Computed values

formula & system & method & result \\
\hline
second intermediate in In–Sb bond cleavage of InCl2(H2O)-SbH2 (InSb cluster model) by HCl in water & 3 further explicit waters, etchant at 1 mol/L, its parts already together, a path on which the metal first binds the new group; at this point: with the bond whole and a new group other than water on the metal & B3LYP-D4/C-PCM & In-Sb bond distance (bond to the leaving group) 3.035 Å \\
third TS of the aqueous InCl2(H2O)-SbH2 + HCl reaction (In-Sb bond-breaking pathway, cluster model of InSb) & 3 further explicit waters, etchant at 1 mol/L, its parts already together, a path on which the metal first binds the new group; at this point: In-Sb breaks & B3LYP-D4/C-PCM & In-Sb bond distance (bond to the leaving group) 3.949 Å; magnitude of the imaginary wavenumber 32 cm⁻¹ \\